Q: What does r²SCAN+rVV10 give for tetragonal (P42/nmc) ZrO2 with Ti on 3.12% of the cation sites (stress-free, one quasi-random Zr31TiO64 cell) (remark: not checked against measurements)?
A: The theoretical electronic band gap (counting any defect levels) is 3.92 eV.

Q: What does HSE06 on r²SCAN+rVV10 geometries give for a 180° wall with an (010) wall plane in the polar o-phase (Pca2_1) of Hf0.75Zr0.25O2 (with the tetragonal pattern kept and the polar layers in register, cations ordered with one Zr in each 12-atom cell) (remark: not checked against measurements)?
A: The theoretical electronic band gap (of a single domain, on the supercell's k-mesh) is 5.82 eV, the theoretical electronic band gap (with the walls, on the supercell's k-mesh) is 5.72 eV, the VBM energy measured from the VBM of a single domain is 0.12 eV and the conduction band offset relative to a single domain is 0.03 eV.

Task: estimate the PBEsol result for AlN with 8.33% cation-site Gd doping in the layered-hexagonal (h-BN-type) phase, layers held planar (+3% biaxial strain relative to the wurtzite phase's (0001) plane, one Al44Gd4N48 SQS cell) (remark: the same calculation in HSE06 missed its lab check; 4f levels left out).
Answer: theoretical electronic band gap (counting any defect levels) 2.48 eV

Task: estimate the HSE06 on r²SCAN+rVV10 geometries result for w-AlN:In with In at 16.7% of cation sites ((0001) epitaxial film, biaxial strain of -2%, alloy modelled by one Al40In8N48 SQS, spatially uniform P reversal passing through hexagonal BN-like layers).
Answer: theoretical electronic band gap (at the transition state) 3.85 eV

Task: estimate the LDA result for polar orthorhombic (Pca21) ZrO2 with Lu on 6.25% of the cation sites and Ta on 6.25% of the cation sites (stress-free, one quasi-random Zr28Lu2Ta2O64 cell) (remark: not checked against measurements).
Answer: theoretical electronic band gap (counting any defect levels) 3.63 eV

Task: estimate the r²SCAN+rVV10 result for HfO2 in the orthorhombic Pbcn structure with 12.5% Y and 12.5% Nb substitution on the cation sublattice (zero stress, one Hf24Y4Nb4O64 special quasirandom structure (SQS)) (remark: not checked against measurements).
Answer: theoretical electronic band gap (counting any defect levels) 4.07 eV

Q: What does HSE06 on r²SCAN+rVV10 geometries give for a 5-layer stack of BN in Ab Ca Ab Ba Ab stacking (sites lettered from the bottom, anions in capitals) (remark: not checked against measurements)?
A: The theoretical electronic band gap is 5.52 eV.

Q: What does LDA give for w-GaN:La with La at 16.7% of cation sites ((0001) film, equibiaxial strain -1%, one SQS realization, cell contents Ga40La8N48) (remark: the same calculation in HSE06 missed its lab check)?
A: The theoretical electronic band gap (counting any defect levels) is 1.38 eV.

Task: estimate the r²SCAN+rVV10 result for monolayer PtSe2 on a polar monolayer of α-In2Se3-type Ga2S3 (1×1 on 1×1 cells, the polar layer strained to fit, the polar layer's dipole towards PtSe2, which lies on its fourfold side) (remark: not checked against measurements).
Answer: theoretical electronic band gap 1.59 eV

Task: estimate the HSE06 on r²SCAN+rVV10 geometries result for w-Al0.67Sc0.33N:Gd with Gd at 16.7% of cation sites (stress-free, single Al24Sc16Gd8N48 special quasirandom structure, lowest-barrier path found without constraints for polarization reversal in 48 formula units) (remark: 4f levels left out).
Answer: theoretical electronic band gap (at the transition state) 3.09 eV

Task: estimate the HSE06 on r²SCAN+rVV10 geometries result for a 180° wall with an (010) wall plane in the polar o-phase (Pca2_1) of HfO2 (with the tetragonal pattern reversed and the polar layers shifted by half a cell, strained across the polar axis by 0% along a and +1.5% along b) (remark: not checked against measurements).
Answer: theoretical electronic band gap (of a single domain, on the supercell's k-mesh) 6.09 eV, theoretical electronic band gap (with the walls, on the supercell's k-mesh) 5.42 eV, VBM energy measured from the VBM of a single domain 0.46 eV and conduction band offset relative to a single domain -0.22 eV

Q: What does DD-PBE0 on r²SCAN+rVV10 geometries give for Sc-doped anatase TiO2 (3 Sc substituting for Ti and 1 interstitial Sc per 12 formula units) (energetically preferred among sampled configurations, mechanically free, P1 structure) (remark: not checked against measurements)?
A: The theoretical electronic band gap is 4.15 eV.

Q: What does r²SCAN+rVV10 give for sphalerite-structure GaN:(Ca,Ta) with 4.17 at.% Ca and 2.08 at.% Ta relative to all cations (zero stress, one Ga45Ca2TaN48 special quasirandom structure (SQS)) (remark: the same calculation in HSE06 missed its lab check)?
A: The theoretical electronic band gap (counting any defect levels) is 1.58 eV.

Task: estimate the HSE06 on r²SCAN+rVV10 geometries result for monoclinic (P21/c) HfO2 with La on 6.25% of the cation sites and Nb on 6.25% of the cation sites (stress-free, one quasi-random Hf28La2Nb2O64 cell) (remark: not checked against measurements).
Answer: theoretical electronic band gap (counting any defect levels) 4.52 eV

Task: estimate the HSE06 result for cobalt-doped Hf0.5Zr0.5O2, monoclinic P21/c polymorph, 3.12% cation-site substitution, 1.56% of O sites vacant as compensation (zero stress, one Zr16Hf15CoO63 special quasirandom structure (SQS)) (remark: not checked against measurements).
Answer: theoretical electronic band gap (counting any defect levels) 4.62 eV

Q: What does HSE06 on r²SCAN+rVV10 geometries give for Sc-substituted polar orthorhombic ZrO2 with Sc on 6.25% of cation sites and 1.56% of the O sites vacant to compensate it ((001) film biaxially strained by +1%, one Zr30Sc2O63 SQS, P reversal in 32 f.u., lowest path found, path unconstrained)?
A: The theoretical electronic band gap (at the transition state) is 5.22 eV.

Q: What does LDA give for wurtzite AlN with Ge on 6.25% of the cation sites and compensating vacancies on 2.08% of the cation sites (stress-free, one quasi-random Al44Ge3N48 cell) (remark: the same calculation in HSE06 missed its lab check)?
A: The theoretical electronic band gap (counting any defect levels) is 2.75 eV.

Task: estimate the HSE06 on r²SCAN+rVV10 geometries result for layered hexagonal (held flat) AlN with Sc on 50% of the cation sites, with the dopants filling adjacent basal planes in turn (stress-free, Al24Sc24N48 cell) (remark: this method missed its lab check).
Answer: theoretical electronic band gap (counting any defect levels) 3.05 eV

Q: What does r²SCAN+rVV10 give for w-AlN:Nd with Nd at 8.33% of cation sites (zero stress, one Al44Nd4N48 special quasirandom structure (SQS)) (remark: the same calculation in HSE06 missed its lab check; 4f levels left out)?
A: The theoretical electronic band gap (counting any defect levels) is 3.81 eV.

Q: What does HSE06 on r²SCAN+rVV10 geometries give for wurtzite GaN with Y on 33.3% of the cation sites ((0001) film at +1% biaxial strain, one quasi-random Ga32Y16N48 cell) (remark: this method missed its lab check)?
A: The theoretical electronic band gap (counting any defect levels) is 2.94 eV.

Q: What does HSE06 give for Ca-Ti co-doped wurtzite GaN with 16.7% Ca and 16.7% Ti on the cation sites (zero stress, one Ga32Ca8Ti8N48 special quasirandom structure (SQS)) (remark: this method missed its lab check)?
A: The theoretical electronic band gap (counting any defect levels) is 2.71 eV.

Q: What does r2SCAN give for La:Hf0.5Zr0.5O2 in the antipolar Pbca phase, 12.5 cation% La, with compensating V_O on 3.12% of O sites (zero stress, one Hf14Zr14La4O62 special quasirandom structure (SQS)) (remark: not checked against measurements)?
A: The theoretical electronic band gap (counting any defect levels) is 4.25 eV.

Task: estimate the HSE06 on r²SCAN+rVV10 geometries result for a bilayer of H-MoSTe (S-Mo-Te from the bottom) on MoSe2 in AbA CbC stacking (sites lettered from the bottom, anions in capitals, strained to a common lattice) (remark: not checked against measurements).
Answer: theoretical electronic band gap 0.88 eV

Q: What does HSE06 give for t-phase Hf0.5Zr0.5O2 (P42/nmc) with 6.25% Al (cation-site basis) and 1.56% compensating O vacancies (O-site basis) (zero stress, one Hf15Zr15Al2O63 special quasirandom structure (SQS)) (remark: not checked against measurements; the tetragonal cell is distorted, and is tetragonal only on average)?
A: The theoretical electronic band gap (counting any defect levels) is 5.61 eV.

Q: What does HSE06 on r²SCAN+rVV10 geometries give for polar Pca2₁ Hf0.5Zr0.5O2 with cation-site fractions of 6.25% Y and 6.25% Ta (zero stress, one Hf14Zr14Y2Ta2O64 special quasirandom structure (SQS)) (remark: not checked against measurements)?
A: The theoretical electronic band gap (counting any defect levels) is 5.33 eV.

Task: estimate the r2SCAN result for t-phase (P42/nmc) Hf0.5Zr0.5O2 with an uncompensated O-vacancy concentration of 3.12% of O sites (zero stress, one Hf16Zr16O62 special quasirandom structure (SQS)) (remark: not checked against measurements).
Answer: theoretical electronic band gap (counting any defect levels) 1.35 eV

Task: estimate the r²SCAN+rVV10 result for a 3-layer stack of H-MoTe2 in AbA CaC AcA stacking (anion positions in capital letters, lowest atomic plane first) (remark: not checked against measurements).
Answer: theoretical electronic band gap 1.06 eV

Q: What does LDA give for iron-doped HfO2, monoclinic P21/c polymorph, 18.8% cation-site substitution, 4.69% of O sites vacant as compensation (zero stress, one Hf26Fe6O61 special quasirandom structure (SQS)) (remark: not checked against measurements; an electronic state is unsure)?
A: The theoretical electronic band gap (counting any defect levels) is 0.11 eV.

Q: What does r2SCAN give for antipolar orthorhombic Hf0.5Zr0.5O2 (space group Pbca) in which lanthanum and cerium substitute for 12.5% and 6.25% of the cations, respectively, and 3.12% of the oxygen sites are left empty to compensate (zero stress, one Hf13Zr13La4Ce2O62 special quasirandom structure (SQS)) (remark: not checked against measurements; the antipolar phase is strongly distorted)?
A: The theoretical electronic band gap (counting any defect levels) is 2.05 eV.

Q: What does DD-PBE0 on r²SCAN+rVV10 geometries give for rutile TiO2 with 1 Ti replaced by Pb and 1 oxygen vacancy in a supercell of 16 formula units (lowest-energy config. found, stress = 0, SG Cm) (remark: not checked against measurements; the rutile cell is partly reconstructed; the rutile cell can't hold a distortion that may lower it)?
A: The theoretical electronic band gap is 3.23 eV.

Task: estimate the HSE06 on r²SCAN+rVV10 geometries result for tetragonal Hf0.5Zr0.5O2:Lu,Ta (P42/nmc, 12.5% Lu and 12.5% Ta relative to all cations) (zero stress, one Hf12Zr12Lu4Ta4O64 special quasirandom structure (SQS)) (remark: not checked against measurements).
Answer: theoretical electronic band gap (counting any defect levels) 5.39 eV

Task: estimate the rev-vdW-DF2 with spin-orbit coupling result for a van der Waals stack of 5 WSe2 monolayers arranged as AbA BaB AbA BaB AbA (anion positions in capital letters, lowest atomic plane first) (remark: not checked against measurements).
Answer: theoretical electronic band gap 0.95 eV